a Pd6CuGa5(001) slab (space group #10) (t_film = 12.3 Å) was studied in HSE06, where its calculated band gap equals 0.00 eV.
Within r2SCAN+D3(BJ)-ATM, an ordered In0.25Al0.75P0.75As0.25(010) slab (space group #8) (t_film = 9.9 Å) is found to have a CBM depth below vacuum of 4.38 eV.
Within LAK, a ZnAlSbTe(11-20) slab (space group #160) (t_film = 8.7 Å) is found to have a CBM depth below vacuum of 3.57 eV.
KRb3AuBr2Cl (space group Pm) was studied in PBEsol, where its K_0 equals 14 GPa.